Simulation summary

When a-Ge18As30Te52 is calculated with r2SCAN+rVV10 (remark: a learned potential made the glass; its conductivities tend to be high), the Cahill–Pohl κ_min at room temperature is 0.25 W/(m K), the Cahill–Pohl κ_min(T → ∞) is 0.26 W/(m K), the vL is 2.25 km/s and the transverse acoustic velocity is 1.23 km/s. We ran r2SCAN+rVV10 on amorphous 42.9Al2O3·57.1SiO2 (remark: a learned potential made the glass) and found that its Cahill–Pohl κ_min at room temperature is 1.3 W/(m K), its Cahill–Pohl κ_min(T → ∞) is 1.6 W/(m K), its vL is 6.84 km/s and its transverse acoustic velocity is 3.99 km/s. When amorphous 65.6ZnO·25.1SnO2·9.3In2O3 is calculated with r2SCAN+rVV10 (remark: a learned potential made the glass), the Cahill–Pohl κ_min at room temperature is 0.94 W/(m K), the Cahill–Pohl κ_min(T → ∞) is 1.1 W/(m K), the vL is 5.14 km/s and the transverse acoustic velocity is 2.50 km/s. We ran r2SCAN+rVV10 on amorphous Al62Hf24Sc14 oxide (remark: a learned potential made the glass) and found that its Cahill–Pohl κ_min at room temperature is 1.2 W/(m K), its Cahill–Pohl κ_min(T → ∞) is 1.4 W/(m K), its vL is 6.14 km/s and its transverse acoustic velocity is 3.31 km/s. When amorphous Si47Al25Zn16La12 oxide is calculated with r2SCAN+rVV10 (remark: a learned potential made the glass), the Cahill–Pohl κ_min at room temperature is 1.0 W/(m K), the Cahill–Pohl κ_min(T → ∞) is 1.2 W/(m K), the vL is 5.59 km/s and the transverse acoustic velocity is 3.07 km/s. When a-As49Te51 is calculated with r2SCAN+rVV10 (remark: a learned potential made the glass; its conductivities tend to be high), the Cahill–Pohl κ_min at room temperature is 0.25 W/(m K), the Cahill–Pohl κ_min(T → ∞) is 0.26 W/(m K), the vL is 2.21 km/s and the transverse acoustic velocity is 1.19 km/s. We ran r2SCAN+rVV10 on amorphous 77.3TiO2·14.7Al2O3·8La2O3 (remark: a learned potential made the glass) and found that its Cahill–Pohl κ_min at room temperature is 1.2 W/(m K), its Cahill–Pohl κ_min(T → ∞) is 1.4 W/(m K), its vL is 6.33 km/s and its transverse acoustic velocity is 3.39 km/s. We ran r2SCAN+rVV10 on amorphous Ge44As24Se32 (remark: a learned potential made the glass; its conductivities tend to be high) and found that its Cahill–Pohl κ_min at room temperature is 0.41 W/(m K), its Cahill–Pohl κ_min(T → ∞) is 0.43 W/(m K), its vL is 3.13 km/s and its transverse acoustic velocity is 1.77 km/s.